1. dissociation of adsorbed HCOOH into adsorbed HCO and OH on Ir(111) with 1.9 cyclopentadienyl (Cp) per nm² already adsorbed, lateral cell area: 1.61 nm²: optB88-vdW//rev-vdW-DF2 (remark: not checked against measurements; the layer has a lower arrangement that the search missed) surface reaction energy ΔE, each adsorbate in its own cell -0.04 eV
2. the reaction Ni(tmeda)Cl2* + Al* → Ni(tmeda)Cl* + AlCl* on Ni(111), tmeda: tetramethylethylenediamine: RPBE//rev-vdW-DF2 (remark: this method puts whole depositions too far uphill) surface reaction energy ΔE, each adsorbate in its own cell -1.97 eV
3. decomposition of surface-bound CH3CH2OH to surface-bound CH2CH2OH and H on Mo(110) with 1.7 coadsorbed C6H6 per nm², lateral cell area: 1.75 nm²: r²SCAN+rVV10//rev-vdW-DF2 (remark: not checked against measurements) surface reaction energy ΔE, each adsorbate in its own cell -0.59 eV
4. otherwise clean Si(001)-2×1, with its top layer of Ge, reaction CH2* → CH* + H* (decomposition of an adsorbed fragment; the group's H moves to a surface Ge atom that is three or more bonds from its site) bridging neighbouring atoms of two dimers in one row (Ge and Ge), 2.36 nm² cell: HSE06-D3(BJ)//r²SCAN+rVV10 (remark: not checked against measurements; the surface rearranged as it relaxed) reaction energy (to the product, at the best site found) 0.44 eV
5. H-terminated Ge(001)-(2×1) except at the reaction site, reaction SiH2CH3* + H* → SiH2* + CH4(g) (elimination from an adsorbed fragment; the group's CH3 leaves with the other site's H) at the two atoms of one dimer (Ge-SiH2CH3 and Ge-H), lateral cell area of 2.56 nm²: r²SCAN+rVV10 (remark: not checked against measurements; the path's product lies well above the lowest) energy of reaction to the separated products 1.62 eV, reaction energy ΔE before by-product desorption, products adsorbed 1.50 eV, desorption energy E_des (gaseous product) 0.11 eV
6. the reaction HI* + Cl* → HCl* + I* on Rh(111) precovered with 6.0 Cl per nm², 1.01 nm² cell: RPBE//rev-vdW-DF2 (remark: not checked against measurements) surface reaction energy ΔE, each adsorbate in its own cell -0.64 eV
7. HCOOH* → HCOO* + H* step on an Ru(0001) slab with 1.3 chd per nm² already adsorbed, 1.59 nm² cell, chd: 1,3-cyclohexadiene: r²SCAN+rVV10//rev-vdW-DF2 (remark: not checked against measurements; the search may have missed a lower arrangement of the layer) surface reaction energy ΔE, each adsorbate in its own cell -1.38 eV
8. reaction MoCl* → Mo* + Cl* on Si-terminated Mo3Si(110) precovered with 5.9 O per nm², lateral cell area: 1.35 nm²: RPBE//rev-vdW-DF2 (remark: this method puts whole depositions too far uphill; the layer rearranges into a higher form than its reference, and a lower one may exist) surface reaction energy ΔE, each adsorbate in its own cell 0.77 eV
9. α-cristobalite SiO2(101) with mixed OSiMe3/OH termination (2.4 and 2.4 nm⁻², respectively), etch step (*O)Si(CH3)3 + HF(g) + NH3(g) → *OH + NH3(g) + SiF(CH3)3(g) (HF breaking the last Si-O back bond, with NH3 as the proton's relay), A = 1.63 nm² per surface cell: HSE06-D3(BJ)//r²SCAN+rVV10 (remark: not checked against measurements) reaction energy ΔE = E(separated products) − E(separated reactants) -0.29 eV, E(adsorbed products) − E(separated reactants) -1.42 eV, combined desorption energy of the two gas-phase products 1.13 eV
10. decomposition of SiH3CH3* to CH3* + SiH3* on t-MoSi2(112) with Si termination and a precoverage of 4.0 N(CH3)2/nm², lateral cell area: 1.24 nm²: optB88-vdW//rev-vdW-DF2 (remark: not checked against measurements; an adsorbed state may be short-lived) surface reaction energy ΔE, each adsorbate in its own cell -0.20 eV
11. cleavage of CH3NH2* into CH3NH* and H* on Al/Cu-terminated η2-CuAl(001) (setting with b shortest and a longest): RPBE//rev-vdW-DF2 (remark: not checked against measurements) surface reaction energy ΔE, each adsorbate in its own cell -0.13 eV
12. GaAs(110) (clean surface), etch step (*As)2(*AsCl)GaCl → the surface without it + GaCl(g) (GaCl leaving; once the site has reacted with 1 Cl2), 1.35 nm² slab model: rev-vdW-DF2//r²SCAN+rVV10 (remark: not checked against measurements; it's only for a move to another site) reaction energy with the products still on the surface, before desorption 1.14 eV
13. the reaction Rh(PF3)2* → Rh(PF3)* + PF3* on Si-terminated MnP-type RhSi(011) (axes b < a < c) precovered with 12.6 Si per nm², 1.58 nm² cell: RPBE//rev-vdW-DF2 (remark: this method puts whole depositions too far uphill; the search may have missed a lower arrangement of the layer) surface reaction energy ΔE, each adsorbate in its own cell 0.02 eV
14. hydroxylated α-Al2O3(0001), with 15.3 bridging OH per nm², reaction O-H* + (O)2SiCl2* → (O)3SiCl* + HCl (later ligand exchange; following O-H* + SiCl4 → O-SiCl3* + HCl and then O-H* + O-SiCl3* → (O)2SiCl2* + HCl; the grafted Si is bonded to two O of the surface), 1.37 nm² cell: HSE06-D3(BJ)//r²SCAN+rVV10 (remark: not checked against measurements) ΔE_rxn (to separated products) 0.65 eV, reaction energy to the bound products, pre-desorption 0.17 eV, desorption energy of the gaseous byproduct 0.48 eV
15. organosilicate glass (SiCOH) with one methyl group to three Si (modelled as Si30C10O55H30), reaction Si-O + HBr → Si-Br + H-O of one molecule with one Si-O bond, at one 1.62 Å bond picked as typical, with the attacked Si bonded to 4 O, and the leaving O to 2 Si at an angle of 137° to the bond: rev-vdW-DF2 on r²SCAN+rVV10 geometries (remark: the same calculation in r2SCAN+rVV10 missed its lab check on reaction energies; the glass is a bond-switching model; the attacked bond doesn't fully break) Δ_rE relative to the infinitely separated molecule and glass, negative if exoergic 1.27 eV
16. the reaction SiBrCl2* → SiBrCl* + Cl* on Si-terminated ZrSi2(021) (axes c < a < b): optB88-vdW//rev-vdW-DF2 (remark: not checked against measurements) surface reaction energy ΔE, each adsorbate in its own cell -0.61 eV